PET-OMAD-S (machine-learned potential) gives Al2B3InP3Sb3 (P31m, no. 157) a GH of 52.17 GPa, a Young's modulus E in the Hill approximation of 129.4 GPa, a highest zone-center phonon frequency of the computed cell of 654.9 cm-1, a mixing energy relative to InBPSb and AlBPSb in the P3m1 structure of -2.936 meV/atom, a Poisson's ratio (Hill) of 0.241 and a theoretical Vickers hardness (Hv, empirical model) of 7.878 GPa. PET-OMat-S (machine-learned potential) predicts that IrRh3Ta12 (Fm-3, no. 202) has a GH of 92.07 GPa, a Young's modulus E in the Hill approximation of 241.4 GPa, a highest zone-center phonon frequency of the computed cell of 248.5 cm-1, a mixing energy relative to Ta3Ir and Ta3Rh in the Pm-3n structure of -0.199 meV/atom, a Poisson's ratio (Hill) of 0.311 and a longitudinal acoustic velocity (polycrystalline average) of 4.567 km/s. PET-OMat-S (machine-learned potential) predicts that Br6K2V (Fm-3m, no. 225) has a GH of 3.93 GPa, a Young's modulus E in the Hill approximation of 10.60 GPa, a C11 of 14.04 GPa, a C12 of 10.74 GPa, a C44 of 6.92 GPa and a Poisson's ratio (Hill) of 0.351. MEAM (force field) predicts that Co2FeMn (I-4m2, no. 119) has a GH of 66.00 GPa, a Young's modulus E in the Hill approximation of 177.7 GPa, a C11 of 250.4 GPa, a C12 of 173.2 GPa, a C13 of 163.4 GPa and a C33 of 238.7 GPa. PET-OMAD-S (machine-learned potential) gives CdMg2Se2Te (Cmc2_1, no. 36) a GH of 13.32 GPa, a Young's modulus E in the Hill approximation of 36.22 GPa, a Poisson's ratio (Hill) of 0.359, a longitudinal acoustic velocity (polycrystalline average) of 3.764 km/s, a speed of sound (shear waves, polycrystal) of 1.763 km/s and a Debye temperature from elastic wave velocities of 192.7 K. PET-MAD-S 1.6+D3(BJ) (machine-learned potential) predicts that Cu2GeHgS2Se2 (Fmm2, no. 42) has a GH of 24.42 GPa, a Young's modulus E in the Hill approximation of 65.26 GPa, a Poisson's ratio (Hill) of 0.336, a longitudinal acoustic velocity (polycrystalline average) of 4.025 km/s, a speed of sound (shear waves, polycrystal) of 1.999 km/s and a Debye temperature from elastic wave velocities of 241.6 K. MACE-MPA-0 (machine-learned potential) predicts that ZrTiTa3Si4 (P21) has a GH of 102.2 GPa, a Young's modulus E in the Hill approximation of 260.2 GPa, a highest zone-center phonon frequency of the computed cell of 461.8 cm-1, a mixing energy relative to Ti2Ta3Si4 and Zr2Ta3Si4 in the P21/c structure of 5.222 meV/atom, a Poisson's ratio (Hill) of 0.273 and a longitudinal acoustic velocity (polycrystalline average) of 6.046 km/s. PET-OMat-S (machine-learned potential) predicts that ZrTiMo2C4 (C2/m) has a GH of 176.6 GPa, a Young's modulus E in the Hill approximation of 435.4 GPa, a Poisson's ratio (Hill) of 0.233, a longitudinal acoustic velocity (polycrystalline average) of 8.400 km/s, a speed of sound (shear waves, polycrystal) of 4.955 km/s and a Debye temperature from elastic wave velocities of 736.3 K. SevenNet-l3i5 (machine-learned potential) predicts that ordered CuAlS0.5Se1.5 (C2, no. 5) has a GH of 26.22 GPa, a Young's modulus E in the Hill approximation of 69.72 GPa and a Poisson's ratio (Hill) of 0.330. MEAM (force field) predicts that Ag5Cu (Cm) has a GH of 34.97 GPa, a Young's modulus E in the Hill approximation of 95.46 GPa, a Poisson's ratio (Hill) of 0.365, a longitudinal acoustic velocity (polycrystalline average) of 3.972 km/s, a speed of sound (shear waves, polycrystal) of 1.833 km/s and a Debye temperature from elastic wave velocities of 243.8 K. PET-OMat-S (machine-learned potential) gives AsCu3Te4 (Pmn2_1, no. 31) a GH of 15.64 GPa, a Young's modulus E in the Hill approximation of 42.62 GPa, a Poisson's ratio (Hill) of 0.362, a longitudinal acoustic velocity (polycrystalline average) of 3.495 km/s, a speed of sound (shear waves, polycrystal) of 1.625 km/s and a Debye temperature from elastic wave velocities of 181.2 K. rVV10 predicts that HfS6SnZr (R3, no. 146) has a GH of 19.98 GPa, a Young's modulus E in the Hill approximation of 50.67 GPa, a C11 of 114.1 GPa, a C12 of 33.54 GPa and a C13 of 12.62 GPa. PET-OMat-S (machine-learned potential) gives ordered MgHfSb0.75As0.25 (Amm2, no. 38) a GH of 30.93 GPa, a Young's modulus E in the Hill approximation of 80.36 GPa, a highest zone-center phonon frequency of the computed cell of 260.0 cm-1, a mixing energy relative to MgHfSb and MgHfAs in the I4/mmm structure of 13.59 meV/atom, a Poisson's ratio (Hill) of 0.299 and a longitudinal acoustic velocity (polycrystalline average) of 3.750 km/s. MACE-MPA-0 (machine-learned potential) predicts that Cu3Mo3O12WY (R-3, no. 148) has a GH of 62.96 GPa, a Young's modulus E in the Hill approximation of 171.5 GPa, a highest zone-center phonon frequency of the computed cell of 754.3 cm-1, a mixing energy relative to YW4Cu3O12 and YMo4Cu3O12 in the Im-3 structure of -25.13 meV/atom, a Poisson's ratio (Hill) of 0.362 and a longitudinal acoustic velocity (polycrystalline average) of 6.558 km/s. PET-MAD-S 1.6+D3(BJ) (machine-learned potential) predicts that ThNAt (P4/nmm) has a GH of 25.92 GPa, a Young's modulus E in the Hill approximation of 62.28 GPa, a C11 of 125.8 GPa, a C12 of 23.17 GPa, a C13 of 12.49 GPa and a C33 of 32.01 GPa. DFT (PBEsol) predicts that Br6K3La (R-3, no. 148) has a GH of 4.58 GPa, a Young's modulus E in the Hill approximation of 12.28 GPa, a C11 of 19.82 GPa, a C12 of 11.46 GPa and a C13 of 9.78 GPa. PET-OMAD-S (machine-learned potential) predicts that Pt2RuSi6Zr6 (Immm, no. 71) has a GH of 90.91 GPa, a Young's modulus E in the Hill approximation of 228.6 GPa, a highest zone-center phonon frequency of the computed cell of 456.7 cm-1, a mixing energy relative to Zr2RuSi2 and Zr2PtSi2 in the Immm structure of -2.686 meV/atom, a Poisson's ratio (Hill) of 0.257 and a longitudinal acoustic velocity (polycrystalline average) of 5.871 km/s. EAM (force field) predicts that AlMo2Ti (F-43m, no. 216) has a GH of 51.84 GPa, a Young's modulus E in the Hill approximation of 138.1 GPa, a C11 of 183.4 GPa, a C12 of 113.7 GPa, a C44 of 67.63 GPa and a Poisson's ratio (Hill) of 0.332. PET-OMAD-S (machine-learned potential) predicts that Ti4WGe3 (I4/mcm) has a GH of 63.57 GPa, a Young's modulus E in the Hill approximation of 167.4 GPa, a C11 of 291.0 GPa, a C12 of 102.9 GPa, a C13 of 77.20 GPa and a C33 of 276.0 GPa. MACE-MPA-0 (machine-learned potential) predicts that Ag3BaO6Sr2 (C2/m, no. 12) has a GH of 40.28 GPa, a Young's modulus E in the Hill approximation of 103.2 GPa, a highest zone-center phonon frequency of the computed cell of 463.7 cm-1, a mixing energy relative to SrAgO2 and BaAgO2 in the P4/mmm structure of 7.175 meV/atom, a Poisson's ratio (Hill) of 0.281 and a longitudinal acoustic velocity (polycrystalline average) of 4.586 km/s. SevenNet-l3i5 (machine-learned potential) predicts that Ag6As5Ba2 (I4/mmm, no. 139) has a GH of 15.66 GPa, a Young's modulus E in the Hill approximation of 43.20 GPa, a C11 of 87.99 GPa, a C12 of 35.73 GPa, a C13 of 52.61 GPa and a C33 of 80.10 GPa. MACE-MPA-0 (machine-learned potential) gives Cs2SSeTe (Cc, no. 9) a GH of 4.85 GPa, a Young's modulus E in the Hill approximation of 12.63 GPa, a highest zone-center phonon frequency of the computed cell of 348.5 cm-1, a mixing energy relative to Cs2SeS2 and Cs2SeTe2 in the Cmc21 structure of 9.436 meV/atom, a Poisson's ratio (Hill) of 0.301 and a longitudinal acoustic velocity (polycrystalline average) of 2.115 km/s. PET-OMat-S (machine-learned potential) gives Co5Mn3Ni2 (P4mm, no. 99) (remark: not the ground state) a GH of 94.96 GPa, a Young's modulus E in the Hill approximation of 217.3 GPa, a C11 of 236.5 GPa, a C12 of -29.84 GPa, a C13 of 79.35 GPa and a C33 of 206.3 GPa. PET-MAD-S 1.6 (machine-learned potential) predicts that Al4As5In4N2P (Cm, no. 8) has a GH of 34.66 GPa, a Young's modulus E in the Hill approximation of 89.91 GPa, a highest zone-center phonon frequency of the computed cell of 572.9 cm-1, a mixing energy relative to In2Al2NAs3 and In2Al2NP3 in the Amm2 structure of 3.378 meV/atom, a Poisson's ratio (Hill) of 0.297 and a theoretical Vickers hardness (Hv, empirical model) of 5.233 GPa. SevenNet-0 (machine-learned potential) gives IrSi2Y2 (P4/mbm, no. 127) (remark: doubtful: the cell is unstable against strain in DFT) a GH of 41.94 GPa, a Young's modulus E in the Hill approximation of 114.3 GPa, a C11 of 169.9 GPa, a C12 of 137.4 GPa, a C13 of 104.8 GPa and a C33 of 212.9 GPa. PET-MAD-S 1.6 (machine-learned potential) gives Au2NbTaZr (Cmcm, no. 63) a GH of 49.34 GPa, a Young's modulus E in the Hill approximation of 132.5 GPa, a highest zone-center phonon frequency of the computed cell of 189.7 cm-1, a mixing energy relative to Nb2TaAu2 and Zr2TaAu2 in the I4/mmm structure of -13.63 meV/atom, a Poisson's ratio (Hill) of 0.343 and a longitudinal acoustic velocity (polycrystalline average) of 3.891 km/s. EAM (force field) predicts that Ag4Cu5 (I4/mmm, no. 139) has a GH of 31.15 GPa, a Young's modulus E in the Hill approximation of 85.70 GPa, a C11 of 172.7 GPa, a C12 of 67.24 GPa, a C13 of 103.6 GPa and a C33 of 138.1 GPa. r2SCAN meta-GGA gives ordered LiMg0.5Cd0.5As (P-4m2, no. 115) a GH of 37.12 GPa, a Young's modulus E in the Hill approximation of 89.86 GPa, a C11 of 103.3 GPa, a C12 of 23.88 GPa, a C13 of 28.49 GPa and a C33 of 96.97 GPa. HSE06 hybrid DFT gives BaF6NiSr (P3m1, no. 156) a GH of 26.55 GPa, a Young's modulus E in the Hill approximation of 71.43 GPa, a maximum spin magnetic moment on a single atom of 1.787 Bohr magnetons, a Poisson's ratio (Hill) of 0.345, a longitudinal acoustic velocity (polycrystalline average) of 4.581 km/s and a speed of sound (shear waves, polycrystal) of 2.228 km/s. SevenNet-0 (machine-learned potential) predicts that CFe3Mg (Pm-3m, no. 221) has a GH of 69.62 GPa, a Young's modulus E in the Hill approximation of 184.2 GPa, a C11 of 333.7 GPa, a C12 of 92.54 GPa, a C44 of 47.38 GPa and a Poisson's ratio (Hill) of 0.323. DFT (PBEsol) gives AgLaMo2O8 (I-4, no. 82) a GH of 24.43 GPa, a Young's modulus E in the Hill approximation of 66.58 GPa, a C11 of 124.8 GPa and a C12 of 71.65 GPa. SevenNet-0 (machine-learned potential) predicts that Co5Ir (Cm, no. 8) has a GH of 66.87 GPa, a Young's modulus E in the Hill approximation of 179.4 GPa, a Poisson's ratio (Hill) of 0.342, a longitudinal acoustic velocity (polycrystalline average) of 4.851 km/s, a speed of sound (shear waves, polycrystal) of 2.379 km/s and a Debye temperature from elastic wave velocities of 353.4 K.